Sn3SSe3Te2 [P3m1], P3m1 order with 12% unlike pairs; r²SCAN+D3(BJ); crystallographic density D_x: 5.863 g/cm³; avg. NN distance r_NN: 2.751 angstrom; lattice parameter along the a axis: 3.887 angstrom; c: 38.11 angstrom
LaSc3As4Se4 [Pm]; HSE06; crystallographic density D_x: 5.844 g/cm³; avg. NN distance r_NN: 2.715 angstrom; lattice parameter along the a axis: 7.072 angstrom; unit-cell parameter b: 3.776 angstrom; c: 9.464 angstrom; β (conventional cell): 90.47 degrees
TaVTi2Se8 [P-1]; r²SCAN+rVV10; crystallographic density D_x: 6.045 g/cm³; avg. NN distance r_NN: 2.546 angstrom; lattice parameter along the a axis: 7.041 angstrom; unit-cell parameter b: 7.046 angstrom; c: 7.061 angstrom; mean Ti-site bond distance (CN = 6): 2.551 angstrom
L12 NbCo3 [Pm-3m], -1.6% uniaxial strain along [001]; r2SCAN; crystallographic density D_x: 9.647 g/cm³; avg. NN distance r_NN: 2.533 angstrom; shortest bond length from Nb to its first coordination sphere: 2.533 angstrom; maximum first-shell bond length around niobium: 2.560 angstrom; mean transverse normal strain: 0.528 %